Computed values

* ZrGaRbBr$_6$ (P$\bar{3}$1c): hybrid DFT (HSE06) theoretical minimum direct band gap 2.94 eV, theoretical SOC-corrected band gap 2.84 eV
* dimethyltellurium diiodide (C$_2$H$_6$TeI$_2$) (C2/c): hybrid DFT (HSE06) theoretical minimum direct band gap 2.25 eV, theoretical SOC-corrected band gap 2.09 eV, theoretical minimum direct band gap with spin-orbit coupling 2.11 eV
* MoNa$_3$Br$_7$ (Cm): hybrid DFT (HSE06) theoretical minimum direct band gap 1.45 eV
* CuBaAs (P$\bar{6}$m2): hybrid DFT (HSE06) theoretical minimum direct band gap 1.30 eV, theoretical SOC-corrected band gap 0.57 eV